First-principles data

PBEsol predicts that BiPbPO₆ [P312, no. 149] has a Debye temperature (elastic) of 332.2 K.
r2SCAN predicts that Al₃In₂As₄Sb [Imm2, no. 44] (on the lattice of Ga2Al3As4Sb) has a Debye temperature (elastic) of 301.5 K.
PET-OMat-S (machine-learned potential) gives Fe2Ni5Pd5 [Pmm2] (Pmm2 order with 67% unlike pairs) a Debye temperature (elastic) of 381.1 K.
PBEsol predicts that Mg₂SbN₃ [C2/c, no. 15] has a Debye temperature (elastic) of 537.5 K.
PBEsol gives Mg2TiS4 [P-3m1] a Debye temperature (elastic) of 334.1 K.
PET-MAD-S 1.6 (machine-learned potential) predicts that InB₄P₂As₃ [Imm2, no. 44] has a Debye temperature (elastic) of 572.8 K.
PBEsol predicts that Li2BaCrO4 [I-42m] has a Debye temperature (elastic) of 375.2 K.
PBEsol predicts that potassium strontium antimonide (KSrSb) [P4/nmm, no. 129] has a Debye temperature (elastic) of 131.1 K.